DFT results

formula; case; theory; remark; result
amorphous mixed oxide of indium, gallium and zinc in the atomic proportions 2:2:1; Zn atom (bonded to 4 O at 1.89 to 2.08 Å), melt-quench model no. 2, without defects; LAK on r2SCAN geometries; "such values missed their lab check; a learned potential made the glass"; quadrupole coupling C_Q of ⁶⁷Zn 23.4 MHz
bare TiN (100) substrate; "surface Ti atom (bonded to 5 N, and to N of the adsorbate; 0.1 Å below the adsorbate-free surface's top heavy atom) beside intact adsorbed 1,2,4-triazole, θ = 0.86 nm⁻²"; r2SCAN ΔSCF on r2SCAN+rVV10 geometries; "its lab check passed, but had no case like this; its calibration, in a metal, may not carry over"; core-level Ti 2p3/2 binding energy (from the Fermi level, calibrated to one measured line) 454.84 eV
bare (110)-oriented molybdenum surface; "surface Mo atom (bonded to 10 Mo, and to 3 C of the adsorbate; 0.1 Å above the adsorbate-free surface's top heavy atom) beside reacted hexafluorobutadiene (split into C4F4 (on Mo) and 2 × F (on Mo)), θ = 0.89 nm⁻²"; r2SCAN ΔSCF on r2SCAN+rVV10 geometries; "its lab check passed, but had no case like this; other products may be lower"; "core-level Mo 3d5/2 binding energy (from the Fermi level, calibrated to one measured line) 227.83 eV; core-level Mo 3d5/2 binding-energy shift (relative to the substrate's own line) -0.07 eV; initial-state part of the Mo 3d5/2 shift (relative to the substrate's own line) -0.01 eV; final-state (screening) part of the Mo 3d5/2 shift (relative to the substrate's own line) -0.06 eV"
Co (0001), bare; "reaction [C2H3O2]* + HfCl4 → Cl* + [C2H3O2]HfCl3* at a full inhibitor layer of acetic acid (bound by AcOH → C2H3O2* + ½ H2; 6.8 per nm²), less one molecule per cell,, surface cell area 1.47 nm², p = 10 Pa"; transition-state theory on r2SCAN+rVV10; "not checked against measurements; from a constrained structure, not a true saddle; the product can fall back, so it assumes a further step that takes 1 s; with estimated vibrations"; "log10 of the net rate per site in s⁻¹, ignoring competing reactions (150 °C) -2.7; log10 of the net rate per site in s⁻¹, ignoring competing reactions (250 °C) -2.2; log10 of the net rate per site in s⁻¹, ignoring competing reactions (350 °C) -1.8"
S at the Σ7(321)[-111] symmetric tilt GB in fcc Rh; on Rh sites, solute coverage 1.23 atoms/nm²; PBEsol + Landauer transport; "the same calculation in r2SCAN missed its lab check on pure metals' clean boundaries; may not be converged"; "specific resistance added to the clean boundary's 0.008 fΩ m²; specific resistance 0.515 fΩ m²; mean electron reflection probability 54.2 %; Landauer conductance per area 1.052 ×10¹⁵ S/m²"
alpha-Al2O3 (0001) bearing 15.3 bridging OH per nm², with 10.2 OH per nm² replaced by F; periodic surface cell, 1.37 nm² in area; r2SCAN+rVV10; from a provisional projection; "mean F-Al ICOHP (added F bonded to 2 Al) -5.09 eV; mean F-Al bond order ICOBI (added F bonded to 2 Al) 0.36"
polar-oriented Al0.25Ga0.75N with Si3N4 overlayers; "Si atom (bonded to 1 H at 1.51 Å and 4 N at 1.78 to 1.89 Å; bonded to the added H; 5.3 Å into the amorphous Si3N4 from the interface at the N face (000-1) of Al0.25Ga0.75N) at interstitial H (charge -1; 4.9 Å into the amorphous Si3N4 from the interface at the metal face (0001) of Al0.25Ga0.75N) in a stack"; PBEsol ΔSCF on HSE06 geometries; "atoms' shifts narrowly missed their lab check; one small model of the interface; the frozen core made Si's shifts 12% too large in test molecules"; "core-level Si 2p binding-energy shift (relative to the same atom without the defect) -1.14 eV; initial-state part of the Si 2p shift (relative to the same atom without the defect) -1.03 eV; final-state (screening) part of the Si 2p shift (relative to the same atom without the defect) -0.11 eV"
the gas-phase reaction AlH3(NEtMe2) → AlH2(NEtMe2) + H; -; a collision-limit estimate on CCSD(T)//PBE0-D3(BJ); not checked against measurements; "log10 of an upper bound on the high-pressure rate constant in s⁻¹ (200 °C) -24.0; log10 of an upper bound on the high-pressure rate constant in s⁻¹ (300 °C) -16.9; log10 of an upper bound on the high-pressure rate constant in s⁻¹ (400 °C) -11.9"